Computed values

Calculations on UNCl (P4/nmm) with MS1 yield a largest atomic spin magnetic moment of 1.973 Bohr magnetons.

Calculations on a (0 0 1)-oriented Rb2VSe5 surface (C2) (4.9 Å film) with HISS (remark: not the ground state) yield a largest atomic spin magnetic moment of 1.225 Bohr magnetons.

Calculations on OsCl4 (Cmmm) with rVV10 yield a largest atomic spin magnetic moment of 1.135 Bohr magnetons.

With PBEsol, we obtain for a (11-20) film of RbRuF6 (about 8 Å thick, with Br for the outermost F) a largest atomic spin magnetic moment of 1.575 Bohr magnetons.

Calculations on a (1 0 0)-oriented Fe3PtNi3 surface (I4mm) (5.1 Å film) with PBEsol yield a largest atomic spin magnetic moment of 2.893 Bohr magnetons.

Calculations on Ra2YOsO6 (I4/mmm) with r2SCAN (remark: not the ground state) yield a largest atomic spin magnetic moment of 1.611 Bohr magnetons.

With HSE06, we obtain for P substituting for N in Ba3NiN2O (P4/mmm) (1 in 8) (remark: doubtful) a largest atomic spin magnetic moment of 1.205 Bohr magnetons.

With EV93, we obtain for Mg3VO4 (Cmmm) a largest atomic spin magnetic moment of 2.494 Bohr magnetons.